With optB88-vdW, we obtain for SnGeBi2S5 (space group R3m, #160) an atomic volume of 26 Å³ per atom.

Calculations on B2PSb (space group R3m, #160) (+1.5% (11-20) biaxial strain) with r²SCAN yield an atomic volume of 15 Å³ per atom.